DFT results

* wurtzite GaN (space group P63mc), Sc on Ga's site next to a vacancy of Ga, charge 0, spin 3/2, about Cs symmetry: HSE06 sum of Ga atomic spin populations -0.04 electrons, sum of N atomic spin populations 3.04 electrons, sum of Sc atomic spin populations 0.00 electrons
* IGZO (space group P2/m, no. 10), Os(Ga), Ga and Zn ordered in rows, charge 0, spin 3/2, about Cs symmetry: DD-PBE0 on HSE06 geometries sum of Ga atomic spin populations 0.03 electrons, sum of In atomic spin populations 0.01 electrons, sum of O atomic spin populations 0.68 electrons, sum of Os atomic spin populations 2.20 electrons, sum of Zn atomic spin populations 0.07 electrons
* β-gallium oxide, Mn(Ga), charge -1, spin 5/2, on the Ga site with 6 O at a mean 2.00 Å, about Cs symmetry: DD-PBE0 on HSE06 geometries sum of Ga atomic spin populations 0.03 electrons, sum of Mn atomic spin populations 4.63 electrons, sum of O atomic spin populations 0.34 electrons
* periclase (magnesium oxide), V(O)-Ga(Mg) complex, charge 0, spin 1/2, about C4v symmetry: PBEsol on HSE06 geometries sum of Ga atomic spin populations 0.23 electrons, sum of Mg atomic spin populations 0.41 electrons, sum of O atomic spin populations 0.36 electrons
* germanium-I, V(Ge)-Ga(Ge) complex, at the measured lattice, charge -2, spin 1/2, about Cs symmetry: r2SCAN on HSE06 geometries (remark: probably depends on the cell's size; sensitive to the k-mesh) sum of Ga atomic spin populations 0.00 electrons, sum of Ge atomic spin populations 1.00 electrons
* zinc-blende GaP (space group F-43m), vacancy of P next to interstitial H, charge +1, spin 1/2, about Cs symmetry: r2SCAN on HSE06 geometries (remark: this charge is never the stable one) sum of Ga atomic spin populations 0.62 electrons, sum of H atomic spin populations 0.11 electrons, sum of P atomic spin populations 0.27 electrons
* monoclinic zirconia (space group P21/c, no. 14), Hf(Zr)-Ga(Zr) complex, charge 0, spin 1/2, about C1 symmetry: DD-PBE0 on HSE06 geometries (remark: a lower, rearranged state exists) sum of Ga atomic spin populations -0.01 electrons, sum of Hf atomic spin populations 0.00 electrons, sum of O atomic spin populations 1.03 electrons, sum of Zr atomic spin populations -0.03 electrons
* bixbyite indium oxide (space group Ia-3, no. 206), Ga(In)-Ga(In) complex, charge +1, spin 1/2, on the In site with 6 O at a mean 2.18 Å and the In site with 6 O at a mean 2.19 Å, about C1 symmetry: DD-PBE0 on HSE06 geometries sum of Ga atomic spin populations -0.01 electrons, sum of In atomic spin populations -0.02 electrons, sum of O atomic spin populations 1.03 electrons